{"formula": "the gas-phase reaction Re(CO)4 → Re(CO)3 + CO", "xc": "a collision-limit estimate on r2SCAN-D4//PBE0-D3(BJ)", "remark": "not checked against measurements", "common logarithm of an upper bound on the high-pressure-limit rate constant in s⁻¹ at 200 °C": -6.1, "common logarithm of an upper bound on the high-pressure-limit rate constant in s⁻¹ at 300 °C": -1.9, "common logarithm of an upper bound on the high-pressure-limit rate constant in s⁻¹ at 400 °C": 1.1}